CsCu₂BiCl₆ in R3̄ by GGA-PBEsol (remark: doubtful: two programs disagree under PBEsol) → shear sound speed (polycrystalline) 0.971 km s⁻¹, Debye temperature from elastic constants 102.7 K
Sc₄P₃S in Pm3̄m by PET-OMAD-S (machine-learned potential) → shear sound speed (polycrystalline) 4.278 km s⁻¹, Debye temperature from elastic constants 540.8 K